* N substituting for O near the a-SiO2/a-InGaZnO4 interface, 3.0 Å into the a-InGaZnO4 from interface 1: TASK (remark: one site in one model; a metastable level in HSE06; the glass itself may hold the carrier; includes a wider rearrangement of the stack; an unsure charge correction; its depth differs with its charge; the same calculation in HSE06 missed its lab check) transition level above valence band of amorphous InGaZnO4 (+7/+6) 0.59 eV, transition level above valence band of amorphous InGaZnO4 (+4/+3) 1.90 eV